DFT results

We ran r2SCAN+D3(BJ) on cubic BAs (space group F-43m) (remark: doubtful: it includes the strain energy of another functional's geometry) and found that its E$_{form}$ is -0.1 eV atom⁻¹.
We ran DFT-LDA on PbMgSeTe (space group R3m) and found that its elastic stiffness constant C$_{13}$ is 41.92 GPa, its elastic stiffness constant C$_{33}$ is 85.21 GPa, its elastic stiffness constant C$_{44}$ is 38.52 GPa, its isotropic Poisson ratio (VRH) is 0.278, its polycrystalline P-wave velocity is 3.731 km s⁻¹ and its speed of sound (shear waves, polycrystal) is 2.069 km s⁻¹.
We ran GGA-PBEsol on NaLaTe2 (space group R-3m) and found that its computed band-gap energy is 1.4 eV.
We ran r²SCAN on a neutral Sb-on-Ge antisite in a sheet of Ge2Sb2Se5 (36-atom cell) and found that its work function φ is 4.2 eV.
When a (001)-oriented Mo$_{2}$W surface (space group Fmmm) (thickness t = 13.3 Å) is calculated with GGA-PBEsol, the work function φ is 4.7 eV.
When AgNa$_{5}$K$_{2}$Se$_{4}$ (space group Cm) is calculated with GGA-PBE, the volume is 27 A^3/atom.
We ran PW91 on TiTa$_{3}$Si$_{4}$ (space group Fmmm) and found that its computed band-gap energy is 0.0 eV.
We ran SevenNet-l3i5 (machine-learned potential) on an antimony dopant on a silicon site (Sb$_{\mathrm{Si}}$) in Ge$_{3}$Si$_{3}$N$_{8}$ (space group P$\bar{6}$) (substituted fraction x = 1/6) and found that its substitution energy E$_{sub}$ is 5.0 eV.
We ran GGA-PBEsol on a (11$\bar{2}$0)-oriented ZnGaScO$_{4}$ surface (space group R3m) (thickness t = 4.9 Å) and found that its computed band-gap energy is 2.5 eV.
When WSnO$_{5}$ (space group Pm) is calculated with rSCAN (remark: doubtful: it includes the strain energy of another functional's geometry), the E$_{form}$ is -2.0 eV atom⁻¹.
When NiPtSe$_{2}$ (space group R3m) is calculated with PBE+D3(BJ), the lattice constant a is 3.644 Å, the cell length c is 18.47 Å, the crystal density is 9.658 g/cm³, the mean NN distance is 2.372 Å and the average interlayer spacing is 6.157 Å.
When CoMnEuAs$_{2}$ (space group I$\bar{4}$m2) is calculated with GGA-PBEsol, the net spin moment is 1.4 μ_B/atom.
We ran PBE+D4 on a (100)-oriented MgSiO$_{3}$ surface (space group C2/m) (thickness t = 6.3 Å) (remark: doubtful: it includes the strain energy of another functional's geometry) and found that its surface energy σ is 0.3 J/m².
When a (11$\bar{2}$0)-oriented ScInCu$_{2}$O$_{4}$ surface (space group P$\bar{3}$m1) (thickness t = 8.1 Å) is calculated with PBEsol+U (remark: doubtful: it includes the strain energy of another functional's geometry), the surface energy σ is 1.0 J/m².
When Ru substituting for Ga in CuAu-ordered InGaSb2 (space group P-4m2) (1 in 8) is calculated with SevenNet-0 (machine-learned potential), the substitution energy E$_{sub}$ is 1.6 eV.
We ran r²SCAN on a (11$\bar{2}$0)-oriented MgCaGe$_{2}$Si$_{2}$ surface (space group R3m) (thickness t = 3.8 Å) and found that its CBM depth below vacuum is 4.0 eV.
We ran r²SCAN on Al$_{6}$As$_{2}$PSb$_{3}$ (space group Cm) and found that its computed band-gap energy is 0.9 eV.
We ran GGA-PBEsol on a copper dopant on a magnesium site (Cu$_{\mathrm{Mg}}$) in antifluorite Mg$_{2}$Si (substituted fraction x = 1/32) (remark: doubtful) and found that its substitution energy E$_{sub}$ is 1.0 eV.
We ran DFT-LDA on Ba$_{2}$Se$_{3}$S (space group Pc) and found that its average electron effective mass is 0.19 m0.
When the (100) surface of VMoC (space group I-4m2) (4.2 Å film) is calculated with GGA-PBEsol, the surface energy σ is 2.4 J/m².
We ran rev-vdW-DF2 on an atomically thin sheet of ZrSSe (space group P$\bar{3}$m1) (number of layers: 4) and found that its ionization potential (IP) is 6.1 eV.
When a neutral Al-on-As antisite in Al2PAs (space group R3m) (under +1.2% of biaxial strain in the (0001) plane ({111} on the underlying cubic axes), 28-atom cell, from the pure elements) is calculated with r2SCAN+rVV10 (remark: doubtful: it includes the strain energy of another functional's geometry), the formation enthalpy is 4.3 eV.
We ran GGA-PBE on a (0001)-oriented β-Sn$_{3}$N$_{4}$ surface (thickness t = 3.5 Å) and found that its surface energy σ is 0.8 J/m².
When a neutral aluminum vacancy defect (Vac$_{\mathrm{Al}}$) (site 3 of 5) in Al$_{10}$WNb (space group P312) (relative to the pure elements, supercell of 36 atoms) is calculated with SCAN (remark: doubtful: it includes the strain energy of another functional's geometry), the formation enthalpy is 2.3 eV.